compound & system & theory & remark & result \\
\hline
otherwise H-covered Ge(001)-2×1 & reaction BCl3(g) → BCl2* + Cl* (dissociative adsorption; BCl2 goes to the Ge atom and Cl to the Sn atom) at neighbouring atoms of two dimers in one row (bare Ge and bare Sn), 2.56 nm² cell & HSE06-D3(BJ)//r2SCAN+rVV10 with a ωB97M-V cluster correction & not checked against measurements & energy of the product relative to the separated reactants -1.80 eV \\
elementary step Ir(CO)$_3$* + * → Ir(CO)$_2$* + CO* on Ir(100) & - & rev-vdW-DF2 & this method puts whole depositions too far uphill & energy change of the surface reaction, each species adsorbed on its own -0.24 eV \\
the reaction Mo(NH3)Cp2* → Mo(NH3)(Cp)* + (Cp)* on Mo/N-terminated β-Mo2N(001) & - & rev-vdW-DF2 & this method puts whole depositions too far uphill; an adsorbate's ring lies on the surface, and has nearly left its metal & energy change of the surface reaction, each species adsorbed on its own -0.07 eV \\
reaction CuI* + Al* → AlI* + Cu* on Al/Cu-terminated η2-CuAl(001) (axes b < c < a) & - & r2SCAN+rVV10//rev-vdW-DF2 & this method puts whole depositions too far uphill & energy change of the surface reaction, each species adsorbed on its own 0.59 eV \\